When gaseous WF5(OH) (name: pentafluoro(hydroxo)tungsten) is calculated with binary-encounter-Bethe (BEB) theory on G0W0 levels//ωB97X-D3(BJ) (remark: not checked against measurements), the total electron-impact ionization cross section at 15 eV is 0.0644 Å², the total electron-impact ionization cross section at 20 eV is 1.63 Å², the total electron-impact ionization cross section at 30 eV is 5.22 Å², the total electron-impact ionization cross section at 50 eV is 9.11 Å², the total electron-impact ionization cross section at 70 eV is 10.8 Å² and the total electron-impact ionization cross section at 100 eV is 11.6 Å².

We ran binary-encounter-Bethe (BEB) theory on G0W0 levels//ωB97X-D3(BJ) on gaseous Be(OH)2 (name: dihydroxoberyllium) (remark: not checked against measurements) and found that its total electron-impact ionization cross section at 15 eV is 0.520 Å², its total electron-impact ionization cross section at 20 eV is 1.64 Å², its total electron-impact ionization cross section at 30 eV is 3.38 Å², its total electron-impact ionization cross section at 50 eV is 5.05 Å², its total electron-impact ionization cross section at 70 eV is 5.57 Å² and its total electron-impact ionization cross section at 100 eV is 5.64 Å².

When gaseous BF3(NCMe) (name: (acetonitrile)trifluoroboron) is calculated with binary-encounter-Bethe (BEB) theory on Hartree-Fock orbitals with an ωB97M-V threshold (remark: not checked against measurements; its ionization threshold is unsure), the total electron-impact ionization cross section at 15 eV is 0.105 Å² and the total electron-impact ionization cross section at 20 eV is 1.20 Å².